[HSE06] PMCA copper zinc tin sulfide: computed max. energy gap near E_F = 1.025 eV, computed energy gap between occupied and unoccupied states = 1.025 eV
[HSE06] trigonal SnGe2SSe2 [No. 156], neutral V_Sn center (next to 6 Se), 36-atom cell: computed max. energy gap near E_F = 0.505 eV, computed energy gap between occupied and unoccupied states = 0.000 eV
[r2SCAN] tetragonal BaAu2O2 [No. 141], neutral Ba_i center, 30-atom cell: computed max. energy gap near E_F = 1.312 eV, computed energy gap between occupied and unoccupied states = 1.312 eV
[HSEsol] trigonal GaAlBP3 [No. 156]: computed max. energy gap near E_F = 1.577 eV, computed energy gap between occupied and unoccupied states = 1.577 eV